DFT results

Calculations on the etch step (*O)3SiF + HF(g) + HF(g) → (*O)2SiF2 + *OH + HF(g) (HF breaking the Si-O back bond, with a second HF as the proton's relay) on a-SiO2 (1.4 free OH nm⁻²) (at the Si that starts bonded to F at 1.58, O at 1.62, O at 1.64 and O at 1.66 Å, whose 1.66 Å bond breaks, 1.45 nm² cell) with RPBE//r2SCAN+rVV10 (remark: r2SCAN+rVV10 missed its lab check on barriers; one patch of a glass that a learned potential made; one site of one small amorphous model; the surface is metastable, as it has a lower form) yield a ΔE_TS vs. isolated reactants of 0.64 eV and a backward barrier from the surface-bound products of 2.01 eV.

Calculations on the reaction O-H* + MoO2Cl2 → O-MoO2Cl* + HCl at a full inhibitor layer of (dimethylamino)trimethylsilane (bound by SiMe3(NMe2) + H* → SiC3H9* + C2H7N; 2.0 per nm²) on β-Si3N4(0001) with 6.0 OH/nm² and 6.0 NH/nm² (1.50 nm² cell) with optB88-vdW//r2SCAN+rVV10 (remark: not checked against measurements; from a constrained structure, not a true saddle; the slab has a lower form) yield a saddle-point energy relative to the isolated reactants of 0.68 eV and an activation barrier relative to the adsorbed state of 1.14 eV.

With optB88-vdW//r2SCAN+rVV10, we obtain for the reaction [C5H7O2]* + Ru(PhEt)(Et-chd) → [C5H7O2]Ru(PhEt)* + Et-chd (Ru(PhEt)(Et-chd) = (1-ethyl-1,4-cyclohexadiene)(ethylbenzene)ruthenium) at a full inhibitor layer of acetylacetone (enol) (bound by Hacac → C5H7O2* + ½ H2; 2.5 per nm²) on bare ruthenium(0001) (1.57 nm² cell) (remark: not checked against measurements; from a constrained structure, not a true saddle; the constraint may raise the top; the true top may be higher) a saddle-point energy relative to the isolated reactants of 1.41 eV and an activation barrier relative to the adsorbed state of 2.65 eV.